Simulation summary

With GGA-PBEsol, we obtain for random substitution of tungsten by silver in wolfram in Im-3m (c = 6.0/100 per lattice site) a shortest Ag–Ag distance of 2.69 Å, a minimum Ag–W nearest-neighbor distance of 2.73 Å and a shortest W–W distance of 2.61 Å.